Computed values

HSE06 hybrid DFT run on SnMo2C [P-6m2, #187] finished: volume = 14.2 Å³ per atom
MACE-MPA-0 (machine-learned potential) run on CoRhP [F-43m, #216] finished: volume = 12.8 Å³ per atom